Calculated properties

crystal; symmetry; theory; result; experimental value
Na₃FeB₄O₉; P2₁/m, #11; r2SCAN+U shifted to the HSE06 gap; "refractive index for 589 nm light polarised at an angle of 25° to the a-axis 1.61; index of refraction along b at a wavelength of 589 nm 1.63; principal index of refraction at λ = 589 nm with vibration direction 15° from c 1.66"; -
Tc₂O₂F₃; C2/c, #15; r2SCAN shifted to the HSE06 gap; "principal index of refraction at λ = 589 nm with vibration direction 34° from c 2.76; index of refraction along b at a wavelength of 589 nm 3.48; refractive index for 589 nm light polarised at an angle of 16° to the a-axis 3.25"; -
Nb₃SeI₃Cl₄; P3m1, #156; r2SCAN+rVV10 shifted to the HSE06 gap; "refractive index at 589 nm (E ⊥ c) 3.01; n (E ∥ c, λ = 589 nm) 2.73"; -
Sr₂YAlCr₂O₇; Ima2, #46; r2SCAN+U shifted to the HSE06 gap; "refractive index at 589 nm for light polarized along a 2.24; index of refraction along b at a wavelength of 589 nm 2.07; n (E ∥ c, λ = 589 nm) 2.06"; -
Rb₂IrCl₂F₄; C2/m, #12; r2SCAN shifted to the HSE06 gap; "index of refraction along b at a wavelength of 589 nm 1.65; principal index of refraction at λ = 589 nm with vibration direction 42° from c 1.71; refractive index for 589 nm light polarised at an angle of 39° to the a-axis 1.81"; -
AgRhSe₂ (silver rhodium selenide); R-3m, #166; r2SCAN shifted to the HSE06 gap; "refractive index at 589 nm (E ⊥ c) 4.45; n (E ∥ c, λ = 589 nm) 4.48"; -
C₆H₁₆Cl₂CuN₈O₂S₂; P2₁/c, #14; r2SCAN+rVV10 shifted to the HSE06 gap; "index of refraction along b at a wavelength of 589 nm 1.64; principal index of refraction at λ = 589 nm with vibration direction 29° from c 1.87; refractive index for 589 nm light polarised at an angle of 27° to the a-axis 1.90"; -
BaRh₂F₁₂ (barium rhodium fluoride); P-1, #2; r2SCAN+rVV10 shifted to the HSE06 gap; "principal index of refraction at λ = 589 nm with vibration direction 40° from c 2.79; refractive index for 589 nm light polarised at an angle of 45° to the a-axis 3.33; refractive index at 589 nm for light polarized at 31° to b 3.29"; -
KGdZnS₃ (potassium gadolinium zinc sulfide); Cmcm, #63; r2SCAN+rVV10 shifted to the HSE06 gap; "refractive index at 589 nm for light polarized along a 2.34; index of refraction along b at a wavelength of 589 nm 2.21; n (E ∥ c, λ = 589 nm) 2.34"; -
LaCuS₂ (lanthanum copper sulfide); Pnma, #62; r2SCAN shifted to the HSE06 gap; "refractive index at 589 nm for light polarized along a 2.68; index of refraction along b at a wavelength of 589 nm 2.83; n (E ∥ c, λ = 589 nm) 2.80"; -
MgZnS2; Cm; r2SCAN shifted to the HSE06 gap; "principal index of refraction at λ = 589 nm with vibration direction 24° from c 2.18; refractive index for 589 nm light polarised at an angle of 14° to the a-axis 2.19; index of refraction along b at a wavelength of 589 nm 2.20"; -
Ba₄N₂BrCl; R-3m, #166; r2SCAN+rVV10 shifted to the HSE06 gap; "refractive index at 589 nm (E ⊥ c) 2.37; n (E ∥ c, λ = 589 nm) 2.36"; -
KMgAlF6; Imma; r2SCAN shifted to the HSE06 gap; "refractive index at 589 nm for light polarized along a 1.36; index of refraction along b at a wavelength of 589 nm 1.35; n (E ∥ c, λ = 589 nm) 1.35"; -
NH₄CH₂NS₂; Pca2₁, #29; r2SCAN+rVV10 shifted to the HSE06 gap; "refractive index at 589 nm for light polarized along a 1.83; index of refraction along b at a wavelength of 589 nm 1.99; n (E ∥ c, λ = 589 nm) 2.04"; -
Tl₂PmYSe₄ (thallium promethium yttrium selenide); P2/m, #10; r2SCAN+rVV10 shifted to the HSE06 gap; "index of refraction along b at a wavelength of 589 nm 2.94; refractive index at 589 nm for light polarized along a 2.95; refractive index at 589 nm normal to the ab plane 3.04"; -
Sb₅O₇I; P-62c, #190; r2SCAN+rVV10 shifted to the HSE06 gap; "refractive index at 589 nm (E ⊥ c) 2.31; n (E ∥ c, λ = 589 nm) 2.30"; Sb5O7I (2MC (alpha), P21/c): refractive index = 2.25 (n1, first main vibration direction in the a-c plane), refractive index = 2.3 (n2, second main vibration direction in the a-c plane)